Simulation summary

## molybdenum disulfide, 2D sheet, 180°-twisted bilayer, S-on-S stacking
vdW-DF-cx results
adhesion energy between the two layers: 0.311 J/m²

## CdZnO$_2$ (No. 26)
PBEsol+D3(BJ) results
theoretical energy gap: 0.0 eV